Simulation summary

Within HSE06, Sn on Si's site near the interface of SiO2 on Si3N4 (1.2 Å into the amorphous SiO2 from interface 2, at a site bonded to 1 N + 3 O) (remark: one site in one model; this method missed its lab check; includes rebonding) is found to have a vertical transition level relative to the a-Si$_3$N$_4$ valence band maximum, q = -1 → -2 of 4.35 eV, a Franck-Condon relaxation energy in charge state -2 after the vertical transition from -1 of 1.52 eV, a vertical transition level relative to the a-Si$_3$N$_4$ valence band maximum, q = -2 → -1 of 1.11 eV, a Franck-Condon relaxation energy in charge state -1 after the vertical transition from -2 of 1.72 eV and a configuration-coordinate difference ΔQ between the -1 and -2 charge states of 5.5 amu^½ Å.